Q: What does HSE06 (relaxed in HSE06) give for H at an interstitial site in amorphous In-Sb oxide (In:Sb = 5:1 at. ratio) (remark: a learned potential made the glass; not checked against measurements; only 4 of 12 sites gave a value; a larger cell would probably lower r2SCAN's barrier at most sites)?
A: The σ(E_m,min) over sites, metal-bound H → OH, q = -1 is 0.14 eV.

Q: What does HSE06 (relaxed in HSE06) give for O at an interstitial site in amorphous In-Zn oxide (In:Zn = 5:1 at. ratio) (remark: a learned potential made the glass; not checked against measurements; it may sooner change its charge at most sites; a lower hop is often missed)?
A: The standard deviation over sites of the lowest single-hop barrier (charge -2, the spare oxide ion moves on) is 0.33 eV and the standard deviation over sites of the lowest single-hop barrier (charge 0, the O-O bond passes to another pair of O) is 0.20 eV.

Task: estimate the r2SCAN meta-GGA result for an O vacancy decorated with a single H in a-In-Ga-Sn-Zn-O (In:Ga:Sn:Zn = 2:1:1:2) (remark: a learned potential made the glass; not checked against measurements; in r2SCAN it would probably ionise first at some sites).
Answer: σ(E_m,min) over sites, metal-bound H → OH, q = +1 0.27 eV

Q: What does HISS give for H_O (one H on an O site) in amorphous In-W-Zn oxide with In:W:Zn = 3:1:2 (remark: a learned potential made the glass; not checked against measurements)?
A: The σ(E_m,min) over sites, metal-bound H → OH, q = +1 is 0.28 eV and the spread (1σ) over sites in the smallest single-hop diffusion barrier of H among the cations, charge state +1 is 0.45 eV.

Q: What does r2SCAN meta-GGA give for H at an interstitial site in amorphous Ga-Sn oxide (Ga:Sn = 1:1 at. ratio) (remark: a learned potential made the glass; not checked against measurements)?
A: The σ of the lowest one-hop proton barrier to another O over sites, charge +1 is 0.22 eV.

Task: estimate the DD-PBE0 result for O_i in a-In2O3 (remark: a learned potential made the glass; not checked against measurements; it may sooner change its charge at most sites; a lower hop is often missed).
Answer: standard deviation over sites of the lowest single-hop barrier (charge -2, the spare oxide ion moves on) 0.44 eV and standard deviation over sites of the lowest single-hop barrier (charge 0, the O-O bond passes to another pair of O) 0.18 eV